Simulation summary

Crystal	Case	Functional	Remark	Result
amorphous indium gallium zinc oxide with an atomic ratio of In:Ga:Zn = 1:2:1	O atom (of a hydroxyl; neighbours Ga at 1.96 Å (which has 5 O), Ga at 2.22 Å (5 O), In at 2.29 Å (4 O); H at 0.972 Å; 0.97 Å from the defect) at interstitial H (charge -1; as a hydroxyl; nearest metals Ga at 2.5 Å, Ga at 2.5 Å, Ga at 2.8 Å, In at 2.8 Å and In at 3.0 Å)	LAK ΔSCF on r2SCAN geometries	a learned potential made the glass; it may ionize in a larger cell; metals trap two of the electrons, and in HSE06 such forms are almost never as stable as charge +1; includes a lasting rearrangement of the glass; without the cell's charged background, about 0.2 eV higher per unit of positive charge	core-level O 1s binding-energy shift (relative to its element's mean in the defect-free film) 1.78 eV
model 2 of an amorphous SiO2 film on amorphous InGaZnO4	O atom (bonded to 1 H at 1.01 Å, 1 Ga at 1.89 Å and 1 In at 2.19 Å; bonded to the added H; 4.7 Å into the amorphous InGaZnO4 from the interface) at Al on Ga's site with added H (charge +1; 6.3 Å into the amorphous InGaZnO4 from the interface) in a stack	PBEsol ΔSCF on HSE06 geometries	atoms' shifts narrowly missed their lab check; one small model of the interface; includes a wider rearrangement of the stack	core-level O 1s binding-energy shift (relative to the same atom without the defect) 1.61 eV; initial-state part of the O 1s shift (relative to the same atom without the defect) 0.92 eV; final-state (screening) part of the O 1s shift (relative to the same atom without the defect) 0.69 eV
SiO2 on the polar faces of GaN	O atom (bonded to 3 Si at 1.74 to 1.97 Å; 2.3 Å from the defect's centre; 1.4 Å into the amorphous SiO2 from the interface at the N face (000-1) of GaN) at an O vacancy (charge 0; 2.7 Å into the amorphous SiO2 from the interface at the N face (000-1) of GaN) in a stack	PBEsol ΔSCF on HSE06 geometries	atoms' shifts narrowly missed their lab check; one small model of the interface	core-level O 1s binding-energy shift (relative to the same atom without the defect) 1.14 eV; initial-state part of the O 1s shift (relative to the same atom without the defect) 1.60 eV; final-state (screening) part of the O 1s shift (relative to the same atom without the defect) -0.46 eV
indium zinc oxide (amorphous, 2 In per 1 Zn)	O atom (of a hydroxyl; neighbours In at 2.20 Å (which has 5 O), In at 2.32 Å (6 O), In at 2.41 Å (6 O); H at 1.027 Å; 1.03 Å from the defect) at an O vacancy holding two H (charge +2; as one H on metal and a hydroxyl; the missing O was bonded to 2 In and 2 Zn; nearest metals Zn at 2.2 Å, In at 2.2 Å, Zn at 2.3 Å, In at 2.6 Å and In at 2.9 Å)	LAK ΔSCF on r2SCAN geometries	a learned potential made the glass; includes a lasting rearrangement of the glass; without the cell's charged background, about 0.2 eV higher per unit of positive charge	core-level O 1s binding-energy shift (relative to its element's mean in the defect-free film) 1.29 eV